DFT results

Compound; Case; Method; Remark; Nuclear quadrupole coupling constant C_Q of ¹⁷O [MHz]; Asymmetry parameter η of the electric field gradient tensor
InGaZnO4 (amorphous, low density, 5.53 g/cm³); "O atom (bonded to 2 In and 1 Ga; to 3 In and 1 Ga without the defect; 3.69 Å from the defect) at an O vacancy (charge 0; the missing O was bonded to 2 In and 1 Zn; nearest metals In at 1.6 Å, In at 1.9 Å, Zn at 3.4 Å, Zn at 3.4 Å and Zn at 3.5 Å)"; r2SCAN; "such values missed their lab check; a learned potential made the glass"; 4.16; 0.74